{"compound": "beta1-Cu₃Al", "system": "single tin impurity atom", "method": "r²SCAN", "remark": "it replaces Al", "heat of solution at saturation [eV]": 0.58, "change of volume [Å³ per solute atom]": 7.9}
{"compound": "ε-Ag₃Sn", "system": "single cobalt impurity atom", "method": "r²SCAN", "remark": "it replaces Ag", "heat of solution at saturation [eV]": 0.95, "change of volume [Å³ per solute atom]": -5.7, "solute moment [μB]": 1.9}
{"compound": "Cr₃Ge", "space_group": "Pm-3n, cubic", "system": "single rhodium impurity atom", "method": "r²SCAN", "remark": "it replaces Cr", "heat of solution at saturation [eV]": 0.60, "change of volume [Å³ per solute atom]": 13.3, "solute moment [μB]": 0.2}
{"compound": "Cu3Ti-type Cu₃Sn", "system": "single silver impurity atom", "method": "r²SCAN", "remark": "it replaces Sn", "heat of solution at saturation [eV]": 0.27, "change of volume [Å³ per solute atom]": -4.3}
{"compound": "TiRu₃O₈", "space_group": "Immm, orthorhombic", "system": "single aluminum impurity atom", "method": "r²SCAN", "remark": "it replaces Ti", "heat of solution at saturation [eV]": 0.17, "change of volume [Å³ per solute atom]": -3.8}
{"compound": "CrNiSi", "space_group": "Pnma, orthorhombic", "system": "single gallium impurity atom", "method": "r²SCAN", "remark": "it replaces Si", "heat of solution at saturation [eV]": 0.32, "change of volume [Å³ per solute atom]": 3.2}
{"compound": "Ta₃Al₂C", "space_group": "P4₁32, cubic", "system": "single palladium impurity atom", "method": "r²SCAN", "remark": "it replaces Al", "heat of solution at saturation [eV]": 0.52, "change of volume [Å³ per solute atom]": 0.3}
{"compound": "SRO (SrRuO₃)", "space_group": "R-3c, rhombohedral", "system": "single silicon impurity atom", "method": "r²SCAN", "remark": "it replaces Ru", "heat of solution at saturation [eV]": 1.81, "change of volume [Å³ per solute atom]": -11.1}